Calculated properties

| compound | case | theory | remark | adsorption energy (negative if bound) [eV] |
|---|---|---|---|---|
| CH₃OH coadsorbed with EtCp on Ru(0001) (EtCp preadsorbed at 1.9 nm⁻²) | 1.59 nm² cell | RPBE//rev-vdW-DF2 | the same calculation in rev-vdW-DF2 missed its lab check on clean surfaces | 0.02 |
| ClF₃ adsorbate on a bare α-Al₂O₃(0001) slab | coverage 0.73 per nm², intact | ωB97M-V//r2SCAN+rVV10 | not checked against measurements; at best metastable, as a reacted form is lower in r2SCAN+rVV10 | -1.21 |